Calculated properties

Rh2Mg4La (P4_2/mnm) was studied in r2SCAN, where its total magnetic moment per atom equals 0.00 μB/atom.